{"formula": "ordered Sn₀.₅Ge₀.₅", "sg": "P-1", "case": "point defect V_Sn⁰ (site 2 of 3), in the germanium-rich limit, using a cell of 24 atoms", "xc": "PBEsol", "formation enthalpy [eV]": 1.99}
{"formula": "W3MoSe7Te", "sg": "Pm", "case": "neutral Te-on-Se antisite (site 4 of 7), 24-atom cell, from the pure elements", "xc": "r2SCAN+D3(BJ)-ATM", "formation enthalpy [eV]": 0.89}
{"formula": "MgLa2Y", "sg": "I-4m2", "case": "neutral La vacancy (site 1 of 2), 36-atom cell, from the pure elements", "xc": "r2SCAN", "formation enthalpy [eV]": 1.44}
{"formula": "Y₄Rh₃Pd", "sg": "P4/mmm", "case": "point defect V_Rh⁰ (site 2 of 3), 32-atom supercell, referenced to the pure elements", "xc": "HSE06", "remark": "doubtful: it includes the strain energy of another functional's geometry", "formation enthalpy [eV]": 2.15}